Computed values

NiPdSi₂ in Pmn2₁, orthorhombic was studied in SevenNet-0 (machine-learned potential) (remark: doubtful: it relaxed to a cell whose proportions differ from the given one's by over 8%), where its mean atomic volume equals 13.5 Å³ per atom.
VTl₃SeS₃ in R3m, rhombohedral was studied in MACE-MPA-0 (machine-learned potential), where its mean atomic volume equals 27.9 Å³ per atom.
Within MACE-MPA-0 (machine-learned potential), a neutral I vacancy in NaAg2Br2I in P3m1 (24-atom cell, from the pure elements) is found to have a formation energy E_f of 2.01 eV.
Within DFT (PBEsol), a substitutional Ga impurity at the Ge site in Pd₂SrGe₂ in I4/mmm, tetragonal (1 in 10) is found to have a substitutional energy of 0.01 eV.
An atomically thin sheet of BiSbS₃ in R3m, rhombohedral (1 layer) was studied in DFT (LDA), where its theoretical minimum direct band gap equals 1.212 eV.
Within DFT (PBEsol), Au₂AgNaF₈ in I422, tetragonal is found to have a formation energy of -1.44 eV atom⁻¹.
A sheet of Bi2Te3 in R-3m (1 layer) was studied in PBE+D3(BJ), where its harmonic mean of the directional hole effective masses equals 0.423 m₀.
Within r2SCAN+D3(BJ), ordered Si₀.₂₅Ge₀.₇₅O₂ in P3m1, trigonal (remark: doubtful: the cell and its end members may not have kept one structure) is found to have a mixing energy relative to SiO₂ and GeO₂ in the P63/mmc structure of 10.47 meV per atom.